TaCu2LiS4 [P-42m] / LMBJ / conduction-band effective mass: 1.41 mₑ
D88 Zr5Si3, Fe_Si, 1 of 12 replaced / DFT (PBEsol) / DOS near EF (about ±0.4 eV): 0.662 states/eV per atom / near-EF spin polarization: -1.07 % / net μ_spin per cell: 1.025 Bohr magnetons / largest atomic spin magnetic moment: 1.149 Bohr magnetons
V2Ta3C5 (110) [I4/mmm], 8.7 Å slab / r2SCAN+SOC / DOS near EF (about ±0.2 eV): 0.525 states/eV per atom
InAgGeS4 [I-4] / r2SCAN meta-GGA / cell parameter a: 5.914 angstrom / c lattice constant: 9.939 angstrom
Pt3Ni2Au [P4/mmm], (110) surface, 7.7 Å film / v2-sregTM / DOS near EF (about ±0.2 eV): 1.027 states/eV per atom / near-EF spin polarization: -48.90 % / largest atomic spin magnetic moment: 0.925 Bohr magnetons
Cu2RbFrTe2 (010) [Cm], 6.5 Å slab / r2SCAN+rVV10 / E_vac − E_VBM: 3.9 eV
Ta2CN [P-6m2], (11-20) surface, 4.5 Å film / r2SCAN meta-GGA / work function: 4.3 eV
AlYSi [I4_1md] / HSE06 hybrid DFT (remark: doubtful: it includes the strain energy of another functional's geometry) / formation enthalpy: -0.7 eV/atom